DFT results

ordered Ta0.75Nb0.25W [Pmmm] was studied in r2SCAN, where its formation energy per atom equals -0.1 eV atom⁻¹.
Within r2SCAN, CaFe3N3 [P2_1/m] is found to have a formation energy per atom of -0.5 eV atom⁻¹.
Within r2SCAN, NaCl-type ruthenium monohydride is found to have a formation energy per atom of 0.1 eV atom⁻¹.
In5Mg [P4/mmm] was studied in r2SCAN, where its formation energy per atom equals 0.0 eV atom⁻¹.
GaPt9Zr2 [P4/mmm] was studied in r2SCAN, where its formation energy per atom equals -0.9 eV atom⁻¹.
Within r²SCAN+rVV10, Rb8AuI4Br3 [R-3m] is found to have a formation energy per atom of -1.6 eV atom⁻¹.
LaNdRb2S4 [P2/m] was studied in r²SCAN+rVV10, where its formation energy per atom equals -2.2 eV atom⁻¹.
Within r²SCAN+rVV10, Br5Nd4Rh [C2/m] is found to have a formation energy per atom of -1.7 eV atom⁻¹.
Within r2SCAN, KLaZnS3 [Pnma] is found to have a formation energy per atom of -1.8 eV atom⁻¹.
Within r2SCAN, F5FrPdRb2 [P4/mbm] is found to have a formation energy per atom of -2.5 eV atom⁻¹.
AgVZn2 [P4/mmm] was studied in r2SCAN, where its formation energy per atom equals -0.1 eV atom⁻¹.
Within r2SCAN, Y4Mg3Zn [P4/mmm] is found to have a formation energy per atom of -0.2 eV atom⁻¹.